Calculated properties

Calculations on LaPdSi (space group I41md) with DFT (r2SCAN) yield a softest optical mode frequency at q = 0 (negative if unstable) of 73.76 cm⁻¹. With hybrid DFT (HSE06), we obtain for Ag2SrCdCl6 (space group R3, #146) a softest optical mode frequency at q = 0 (negative if unstable) of 35.70 cm⁻¹. With DFT-PBEsol, we obtain for KZrAsO5 (space group C2/c) a softest optical mode frequency at q = 0 (negative if unstable) of 69.50 cm⁻¹, a one-third of the trace of the high-frequency dielectric tensor of 3.667 and a mean long-wavelength refractive index of 1.915. Calculations on OsPdAs (space group F-43m, #216) with PET-OMat-S (machine-learned potential) yield a softest optical mode frequency at q = 0 (negative if unstable) of 179.8 cm⁻¹. With DFT-PBEsol, we obtain for hexagonal MoP (applied [0001]–[11-20] shear of +4.5%) a softest optical mode frequency at q = 0 (negative if unstable) of 370.0 cm⁻¹, a total EPC strength λ of 0.275 and an electronic mean free path at room temperature of 10.83 nm. With DFT (LDA), we obtain for L12 Ni3Ge ((111)-plane biaxial strain: -4.5%, cell clamped out of plane) a softest optical mode frequency at q = 0 (negative if unstable) of 198.0 cm⁻¹. With N12, we obtain for Sr2ScNbO6 (space group Fm-3m, #225) (keeping the Ba2ScNbO6 lattice) a softest optical mode frequency at q = 0 (negative if unstable) of -122.0 cm⁻¹. Calculations on ZnSbO2I (space group P21/m, #11) with hybrid DFT (HSE06) (remark: doubtful: it relaxed to a cell whose proportions differ from the given one's by over 8%) yield a softest optical mode frequency at q = 0 (negative if unstable) of 21.47 cm⁻¹. Calculations on CdGaAlSSe3 (space group P1) (+1% biaxial strain in the (001) plane) with SevenNet-0 (machine-learned potential) yield a softest optical mode frequency at q = 0 (negative if unstable) of 60.35 cm⁻¹. Calculations on Ti4As5 (space group I4/m, #87) with DFT-PBEsol yield a softest optical mode frequency at q = 0 (negative if unstable) of 96.13 cm⁻¹. Calculations on Zn3Al (space group C2/m, #12) ((010) in-plane biaxial strain of +1%) with hybrid DFT (HSE06) yield a softest optical mode frequency at q = 0 (negative if unstable) of 76.09 cm⁻¹. With DFT-PBEsol, we obtain for In2GaN3 (space group P-3m1, #164) (uniaxial strain ε = +0.75% along [0001]) a softest optical mode frequency at q = 0 (negative if unstable) of 103.7 cm⁻¹. With PET-OMAD-S (machine-learned potential), we obtain for TiRh2 (space group Cmmm) (+1% biaxial strain in the (001) plane) a softest optical mode frequency at q = 0 (negative if unstable) of 107.4 cm⁻¹. With MACE-MPA-0 (machine-learned potential), we obtain for BaGa2As2O7 (space group R32, #155) a softest optical mode frequency at q = 0 (negative if unstable) of -59.92 cm⁻¹. Calculations on Ba2Zn4Al2SiGe (space group Amm2) (-0.75% uniaxial strain along [001]) with DFT (r2SCAN) yield a softest optical mode frequency at q = 0 (negative if unstable) of 55.06 cm⁻¹. Calculations on NiSn (space group P63/mmc, #194) (keeping the PtSn lattice) with HISS yield a softest optical mode frequency at q = 0 (negative if unstable) of 88.91 cm⁻¹. With hybrid DFT (HSE06), we obtain for La2Co2Al (space group Immm, #71) a softest optical mode frequency at q = 0 (negative if unstable) of 70.44 cm⁻¹. With BEEF-vdW, we obtain for Pd2AgZn (space group Fm-3m, #225) a softest optical mode frequency at q = 0 (negative if unstable) of 125.8 cm⁻¹. Calculations on Rb4NbO4 (space group C2/m, #12) with hybrid DFT (HSE06) yield a softest optical mode frequency at q = 0 (negative if unstable) of -198.1 cm⁻¹. With DFT (r2SCAN), we obtain for Pb2GeSiO8 (space group C2/m) (on the lattice of Sn2GeSiO8) (remark: doubtful: a control may not isolate what it is meant to, or may not be quite as described) a softest optical mode frequency at q = 0 (negative if unstable) of 69.95 cm⁻¹ and a one-third of the trace of the high-frequency dielectric tensor of 4.848. With PET-MAD-S 1.6+D3(BJ) (machine-learned potential), we obtain for MgBiSbF8 (space group Cm, #8) a softest optical mode frequency at q = 0 (negative if unstable) of 89.52 cm⁻¹. With DFT (r2SCAN), we obtain for Nb2InC (space group R3m, #160) a softest optical mode frequency at q = 0 (negative if unstable) of 86.20 cm⁻¹. Calculations on HfSnTe4 (space group C2/m, #12) with rev-vdW-DF2 yield a softest optical mode frequency at q = 0 (negative if unstable) of 36.77 cm⁻¹. Calculations on ZrTi2Ni3Si3 (space group P3m1, #156) ((0001) in-plane biaxial strain of -1.5%) with DFT-PBEsol yield a softest optical mode frequency at q = 0 (negative if unstable) of 124.6 cm⁻¹. Calculations on ZrSn2S3Se3 (space group P3m1, #156) (uniaxial strain ε = +0.75% along [11-20]) with rVV10 yield a softest optical mode frequency at q = 0 (negative if unstable) of 21.59 cm⁻¹. With PET-OMAD-S (machine-learned potential), we obtain for Ga4AlN4P (space group R3m, #160) a softest optical mode frequency at q = 0 (negative if unstable) of 71.29 cm⁻¹. Calculations on Mg2ScZn (space group F-43m) with DFT-PBEsol yield a softest optical mode frequency at q = 0 (negative if unstable) of 139.7 cm⁻¹, a total EPC strength λ of 0.259 and an electronic mean free path at room temperature of 9.947 nm. With DFT (LDA), we obtain for Heusler TaNi2Ga (keeping the HfNi2Ga lattice) a softest optical mode frequency at q = 0 (negative if unstable) of 120.0 cm⁻¹. With MACE-MPA-0 (machine-learned potential), we obtain for MgHgS2 (space group R-3m, #166) a softest optical mode frequency at q = 0 (negative if unstable) of 71.90 cm⁻¹. With MACE-MPA-0 (machine-learned potential), we obtain for MoPt2Au2 (space group P-3m1, #164) a softest optical mode frequency at q = 0 (negative if unstable) of 24.14 cm⁻¹. With DFT-PBEsol, we obtain for InTi2Mo (space group P4/mmm, #123) a softest optical mode frequency at q = 0 (negative if unstable) of 135.1 cm⁻¹, a phonon resistivity ρ_ph perpendicular to c at room temperature of 31.60 micro-ohm cm, a c-axis resistivity due to electron-phonon scattering at room temperature of 40.29 micro-ohm cm, a total EPC strength λ of 0.495 and an electronic mean free path at room temperature of 4.613 nm. With DFT (r2SCAN), we obtain for Rb2ThAu2Te4 (space group C2/m, #12) a softest optical mode frequency at q = 0 (negative if unstable) of 15.74 cm⁻¹.